Computed values

With PBEsol ΔSCF on r²SCAN+rVV10 geometries, we obtain for a Si atom (in H8NSi3; bonded to 4 H and N) of reacted trisilylamine (split into H8NSi3 (on O and Zn) and H (on Zn)) on hydroxylated wurtzite ZnO(0001) with a bridging OH density of 5.6 × 10¹⁴ cm⁻² (coverage = 0.92/nm2) (remark: its lab check passed, but had no case like this; the slab has an unscreened polarization field; the slab's own field lowers the top's lines by roughly 0.2 eV against the substrate's; other products may be lower) a core-level Si 2p3/2 binding energy (from the vacuum level of the adsorbate-free surface, calibrated to one measured line) of 103.98 eV. Calculations on a Si atom (bonded to 3 C and Cl) of intact adsorbed SiMe3Cl on amorphous HfO2 with 6.7 F per nm² (coverage 0.84 per nm²) with PBEsol ΔSCF on r²SCAN+rVV10 geometries (remark: its lab check passed, but had no case like this; one small patch, and a learned potential made the glass; the surface is metastable, as it has a lower form) yield a core-level Si 2p3/2 binding energy (from the vacuum level of the adsorbate-free surface, calibrated to one measured line) of 107.12 eV.